Al self-diffusion along the Σ5 (001) twist grain boundary in fcc Al by RPBE (remark: the same calculation in r2SCAN missed its lab check) => v_Al migration energy, [310] direction 0.09 eV, v_Al migration energy, [-130] direction 0.12 eV, diffusion barrier of the Al self-interstitial along [310] 0.20 eV, diffusion barrier of the Al self-interstitial along [-130] 0.20 eV
a-Al₂O₃ functionalized with OH at 7.2 groups/nm², surface O atom (bonded to H and Al, and to Si of the adsorbate; 0.2 Å below the adsorbate-free surface's top heavy atom) beside intact adsorbed SiF2, coverage 0.90 × 10¹⁴ cm⁻² by r2SCAN+rVV10 (remark: one small patch, and a learned potential made the glass; the surface is metastable, as it has a lower form; a bond of the surface opens) => d(O–H) 0.96 angstrom, d(O–Al) 1.85 angstrom, surface–adsorbate O–Si bond length 1.85 angstrom
Pca2_1 HfO₂ (011) slab in vacuum (6 cation layers), polar c axis, 1 O²⁻ moved from the negative face to the positive face per 1×2 surface supercell of 74 Å² by one-shot HSE06 on r2SCAN+rVV10 orbitals and geometries (remark: this method missed its lab check; the k-mesh can miss a band edge) => bulk-based ionization potential (IP) of the positive polar face 7.06 eV, bulk-based ionization potential (IP) of the negative polar face 7.71 eV
low-density amorphous InGaZnO₄ (4.75 g/cm³), Zn atom (bonded to 4 O; 3.61 Å from the defect) (the lower in coupling of 2 such) at interstitial H (charge +1; as a hydroxyl; nearest metals In at 2.6 Å, In at 2.6 Å, Ga at 2.8 Å, Zn at 3.4 Å and In at 3.5 Å) by r²SCAN (remark: such values missed their lab check; a learned potential made the glass) => C_Q(⁶⁷Zn) -20.8 MHz, EFG tensor asymmetry 0.71
gas-phase dissociative ionization e⁻ + MgCpBr → MgCp + Br⁺ + 2 e⁻ by CCSD(T)//ωB97X-D3(BJ) (remark: not checked against measurements) => thermochemical onset at 0 K 15.93 eV
the reaction CCHCHCHC(C)CHC* → CCHC(C)CHCHCC* + H* on Ru(0001) precovered with 2.0 CN per nm², 1.02 nm² cell by rev-vdW-DF2 (remark: this method missed its lab check on clean surfaces' barriers) => activation barrier relative to the adsorbed reactant 1.50 eV, activation energy of the reverse reaction from the separately adsorbed products 1.04 eV, ΔEa,app (covered − clean), with gas-phase reference states 0.25 eV
gas-phase dissociative ionization e⁻ + RhCp(CO)(NMe3) → RhCp(NMe3)⁺ + CO + 2 e⁻ by PBE0-D3(BJ)//ωB97X-D3(BJ) (remark: not checked against measurements) => thermochemical onset at 0 K 7.75 eV
methyl-terminated amorphous SiO₂ with residual OH (2.8 Si-CH₃ and 1.4 OH per nm²), a model of SiOCH, reaction O-H* + Hf(OiPr)4 → O-Hf(OiPr)3* + iPrOH (Hf(OiPr)4 = tetraisopropoxohafnium), simulation cell cross-section 1.45 nm² by rev-vdW-DF2//r2SCAN+rVV10 (remark: r2SCAN+rVV10 missed its lab check on barriers; one patch of a glass that a learned potential made; the slab may have a lower form) => activation energy from the adsorbed state 0.18 eV, transition-state level, with the zero of energy at the separated reactants -1.01 eV
the reaction N2* → 2 N* on Si-terminated hexagonal MoSi2(10-11) by harmonic transition-state theory on optB88-vdW//rev-vdW-DF2 (remark: the same calculation in rev-vdW-DF2 missed its lab check on barriers; the surface itself rearranges) => log10 of the rate constant of the forward reaction in s⁻¹ at 200 °C 5.8, log10 of the rate constant of the forward reaction in s⁻¹ at 300 °C 6.9, log10 of the rate constant of the forward reaction in s⁻¹ at 400 °C 7.7
bare molybdenum(110), reaction Ru(tmm)(CO)3 → Ru(tmm)(CO)3* (between the inhibitors; Ru(tmm)(CO)3 = tricarbonyl(trimethylenemethane)ruthenium) at a full inhibitor layer of bis(dimethylamino)dimethylsilane (bound by SiMe2(NMe2)2 → SiC6H17N2* + ½ H2; 2.0 per nm²), 10 Pa gas pressure, 1.54 nm² cell by transition-state theory on r2SCAN+rVV10 (remark: not checked against measurements; from a constrained structure, not a true saddle; the inhibitors move aside, over an unknown barrier; the top may be a constrained point on the way into the layer; with estimated vibrations) => log10(A / s⁻¹) for the reaction from the adsorbed state at 250 °C 11.0, log10(k/s⁻¹) from the adsorbed state at 250 °C 10.7
Sn(NMe2)4 adsorbed on bare W(110), coverage 0.88 per nm², intact by rev-vdW-DF2 (remark: the same calculation in r2SCAN+rVV10 missed its lab check; at best metastable, as a reacted form is lower in r2SCAN+rVV10) => energy of adsorption, negative when adsorption is favorable -3.25 eV
Al₃Zr (zirconium trialuminide) (I4/mmm), Ti-for-Al substitution, Al 4c site, D0_23 structure by r²SCAN (remark: it's magnetic in only some functionals) => defect relaxation volume (200-site supercell) 5.9 Å³, distance from the point-defect atom to the closest aluminum atom 2.81 angstrom, Bader net charge of the titanium atom forming the defect 0.81 e, local magnetic moment of the Ti defect atom, positive when parallel to the cell's total moment 1.04 μ_B
the reaction COOH* → CO* + OH* on Sc/Si-terminated ScSi(010) (axes c < a < b) by rev-vdW-DF2 (remark: not checked against measurements; the program warned about an electronic state) => reaction energy at infinite separation of the adsorbed species -1.35 eV
CH₃CC/Rh(111) by r2SCAN+rVV10//rev-vdW-DF2 (remark: the same calculation in rev-vdW-DF2 missed its lab check; the slab's lower magnetic state isn't used) => ΔE_form (ref. CH₄(g) and H₂(g)) 3.01 eV
TiSi₂ (titanium disilicide) (Cmcm), shear displacement by [001] across the (010) plane, slip between atomic layers separated by 1.58 Å, b > c > a by RPBE on r2SCAN geometries (remark: not checked against measurements) => unstable stacking fault energy γ_usf with relaxation only normal to the slip plane 2077 mJ/m²
the transition state of the gas-phase abstraction SiH2Cl2 + SiH3 → SiH2Cl + SiH3Cl, doublet path by ωB97X-D3(BJ) => d(Si–Cl) of the breaking bond 2.30 angstrom, breaking-bond Si-Cl MBO 0.69, forming Si–Cl bond length 2.58 angstrom, forming-bond Si-Cl Mayer BO 0.42
a-InGaZnO (In:Ga:Zn = 1:3:6), O atom (neighbours Zn at 1.82 Å (which has 3 O), Zn at 1.87 Å (3 O), Zn at 1.88 Å (4 O); 3.6 Å from the defect) at an O vacancy (charge +1; the missing O was bonded to 1 Ga and 3 Zn; nearest metals Zn at 1.7 Å, Zn at 1.9 Å, Zn at 2.2 Å, Zn at 2.9 Å and Ga at 2.9 Å) by LAK on r2SCAN geometries (remark: a learned potential made the glass; this form is never the stable one in HSE06) => s-orbital spin population in the atom's PAW sphere 0.003 electrons, p-projected spin density integrated over the atomic PAW sphere 0.036 electrons
ionizing collision of an electron with a free SeHF molecule producing SeF + H⁺ + 2e by ωB97M-V//ωB97X-D3(BJ) (remark: not checked against measurements) => thermochemical onset at 0 K 16.47 eV
4H-silicon carbide (P6₃mc), Ta-for-C substitution, Wyckoff 2a site with 4 Si neighbours, mean distance 1.89 Å, chemical potentials set to the elemental phases by HSE (remark: a hybrid suits this metal reservoir poorly; not checked against measurements) => E_f(q = -1, EF = E_VBM) 12.27 eV
Cl_O defect in a-In-Ga-Zn-O with a cation ratio of In:Ga:Zn = 2:1:2, charge +1, as a chloride ion, with Cl bonded to Ga at 2.20 Å, In at 2.69 Å, Zn at 2.79 Å by r²SCAN (remark: a learned potential made the glass) => ω_max of the defect (harmonic, host fixed) 325 cm⁻¹, q_Bader of that Cl -0.63 e
gas-phase electron-impact dissociative ionization e + RhCl₃ → RhCl₂⁺ + Cl + 2e by CCSD(T)//ωB97X-D3(BJ) (remark: not checked against measurements; a ground state's spin is unsure) => thermochemical onset at 0 K 12.19 eV
Ge(100) (2×1) reconstructed surface with every dimer atom capped by one H, reaction Ge-H* + PCl3 → Ge-Cl* + PHCl2, 10 Pa gas pressure, 1.28 nm² cell by transition-state theory on optB88-vdW//r2SCAN+rVV10 (remark: r2SCAN+rVV10 missed its lab check on sticking probabilities) => Arrhenius activation energy Ea with the adsorbed state as initial state, T = 250 °C 0.94 eV, log10(k/s⁻¹) from the adsorbed state at 250 °C 3.7, log10 of the reverse rate constant in s⁻¹ at 250 °C -1.0, log10 of the fraction of impinging molecules that react at 250 °C -9.6
(111)-oriented TiN with O on every N site of the next growth layer and H attached to one of every three such O atoms, surface O atom (bonded to 3 Ti; level with the adsorbate-free surface's top heavy atom) beside reacted N2O (split into N2 (with no bond to the surface) and O (on Ti)), coverage 1.08 × 10¹⁴ cm⁻² by RPBE ΔSCF on r2SCAN+rVV10 geometries (remark: its lab check passed, but had no case like this; an idealized termination; other products may be lower) => O 1s binding energy (referenced to the Fermi level, calibrated to one measured line) 530.22 eV
zinc blende gallium phosphide (F-43m), Zn-for-Ga substitution, charge state -1, free-carrier scattering neglected by PBEsol (partly with r2SCAN force constants) + T-matrix and Boltzmann transport (remark: the same calculation in r2SCAN missed its lab check on dopants that give free carriers; the defect's scattering is probably a little low) => κ_lat(300 K) at a defect concentration of 1×10¹⁷ cm⁻³ 96.9 W/m-K, lattice component of the thermal conductivity at room temperature with 1 × 10¹⁸ defects per cm³ 96.8 W/m-K, kL (300 K, defect conc. 1e19 cm⁻³) 95.7 W/m-K, κL at room temperature with 1 × 10²⁰ defects/cm³ 86.4 W/m-K, κph (T = 300 K, n_def = 1 × 10²¹ cm⁻³) 53.9 W/m-K
gas-phase reaction TaCl(OH)4 → TaCl(OH)3 + OH by CCSD(T)//PBE0-D3(BJ) (remark: not checked against measurements) => BDE_298 473.1 kJ mol⁻¹
ScRhSi₂ (Pnma), DFT-r2SCAN optimised structure, b0 < a0 < c0 by r²SCAN => ρ₀λ product along a (constant mean free path approximation) 40.0 ×10⁻¹⁶ Ω m², ρλ along the b axis at constant λ 22.4 ×10⁻¹⁶ Ω m², ρ₀λ product along c (constant mean free path approximation) 123 ×10⁻¹⁶ Ω m², resistivity × mean free path (constant MFP, based on direction-averaged conductivity) 38.6 ×10⁻¹⁶ Ω m²
a-In-Ga-O (cation ratio In:Ga = 1:2), O atom (bonded to 2 In and 2 Ga; 2.97 Å from the defect) at an O vacancy holding two H (charge +2; as one H on metal and a hydroxyl; the missing O was bonded to 4 Ga; nearest metals Ga at 1.8 Å, Ga at 2.0 Å, Ga at 2.2 Å, Ga at 2.2 Å and Ga at 3.3 Å) by r²SCAN (remark: such values missed their lab check; a learned potential made the glass) => ¹⁷O quadrupole coupling C_Q (eQV_zz/h) -1.77 MHz, EFG tensor asymmetry 0.62
Os₂Al₃ (I4/mmm), Os interstitial by r2SCAN + defect scattering theory (remark: not checked against measurements; spin-orbit coupling would change it; another form has nearly the same energy) => orientationally averaged specific residual resistivity (dilute limit) 99.1 μΩ cm per at.%, a-axis residual resistivity per atomic percent in the dilute limit 52.2 μΩ cm per at.%, residual resistivity increase per at.% of defects along [001], dilute limit 193 μΩ cm per at.%
gaseous RuH2F2⁻, doublet, anion of: difluorodihydridoruthenium by ωB97X-D3(BJ) => Hirshfeld charge q(Ru) 0.20 e, Hirshfeld charge on each H atom -0.14 e, Hirshfeld charge on each F atom -0.45 e, spin population (Hirshfeld) of the ruthenium atom 0.89, Hirshfeld spin population on each H atom 0.00, Hirshfeld spin population on each F atom 0.06
the reaction BO* → B* + O* on Ni/Si-terminated NiSi(111) by RPBE//rev-vdW-DF2 (remark: the barrier may be too low, as DFT didn't follow the whole path) => activation barrier relative to the adsorbed reactant 1.27 eV
decomposition of Ir(CH₂CCH₂)* to Ir* + CH₂CCH₂* over silicon-terminated IrSi(011) (indexed with b < a < c) by harmonic transition-state theory on RPBE//rev-vdW-DF2 (remark: DFT didn't follow the whole path) => log10 of the rate constant of the forward reaction in s⁻¹ at 200 °C 2.1, log10 of the rate constant of the forward reaction in s⁻¹ at 300 °C 4.0, log10 of the rate constant of the forward reaction in s⁻¹ at 400 °C 5.3, log10(k_rev/s⁻¹) at 300 °C, per site at unit coverages 9.8
the gas-phase dissociation PO2(OH)⁻ → PO(OH)⁻ + O by ωB97M-V//ωB97X-D3(BJ) (remark: not checked against measurements) => D(0 K) 5.91 eV